HfNb2Mo [F-43m]
functional: DFT-r2SCAN
density: 10.58 g/cm³
energy above competing phases: 117 meV/atom
cohesive energy: 6.17 eV/atom
states at Fermi level: 1.40 per eV per atom

rhombohedral IrY3O6 (21-31) [R-3]
functional: DFT-r2SCAN
remark: may be polar
surface energy: 1.4 J/m2

monoclinic Zn2SrLi2Si2 [C2/m]
functional: DFT-r2SCAN
volume: 18 Å³/atom

tetragonal CdBeSi2P4 [I-4]
functional: TASK
theoretical excess of the least direct gap over the band gap in TASK: 0.09 eV